DFT results

formula, case, theory, remark, result
gaseous Si4O4Cl8 (SMILES Cl[Si]1(Cl)O[Si](Cl)(Cl)O[Si](Cl)(Cl)O[Si](Cl)(Cl)O1), "from the crystal with space group P-1, 1 formula unit per primitive cell", rev-vdW-DF2, -, electric dipole moment 0.06 D; lowest normal-mode frequency (harmonic) 1 1/cm; mean Si–Cl bond distance 2.027 Å; mean Si–O bond distance 1.628 Å
wurtzite GaN with B on 16.7% of the cation sites, "(0001) film at +3% biaxial strain, one quasi-random Ga40B8N48 cell, uniform polarization reversal through the layered hexagonal structure", r2SCAN+rVV10, -, volume per cation site (TS) 21.78 Å³; ratio of lattice constants c/a at the transition state 1.591; computed bandgap (at the transition state) 1.71 eV
atomic Zn adsorbed on Ir(111), -, detailed balance with unit sticking on r2SCAN+rVV10//rev-vdW-DF2, the same calculation in rev-vdW-DF2 missed its lab check on binding energies, "desorption rate constant at 200 °C, log10(k/s⁻¹) -9.6; desorption rate constant at 300 °C, log10(k/s⁻¹) -5.5; desorption rate constant at 400 °C, log10(k/s⁻¹) -2.6"
α-cristobalite SiO2(101) slab bearing 4.9 single silanols (≡Si-OH) per square nanometer of surface, "gain peak (mostly the antisymmetric C-H stretch of CH3 bonded to N) in the infrared difference spectrum (after less before, reacting groups only, field normal to the surface, 20 cm-1 line width) of the step O-H* + SiMe2(NMe2)2 → O-SiMe2(NMe2)* + HNMe2, 1.6 nm² supercell", r2SCAN+rVV10, not checked against measurements; the product may have lower forms, "IR intensity gain per cell, expressed as a single line of equal peak height 15 km/mol"